Calculated properties

When Zr<sub>2</sub>Pt<sub>2</sub>GaBi(110) [I-42d, No. 122] (6.7 Å film) is calculated with HSEsol+SOC (remark: doubtful: it includes the strain energy of another functional's geometry), the γ<sub>surf</sub> is 1.85 J/m^2.
When the (110) face of RbK2H2F [I4/mmm] (11.2 Å film) is calculated with LDA (remark: doubtful: it includes the strain energy of another functional's geometry), the γ<sub>surf</sub> is 0.22 J/m^2.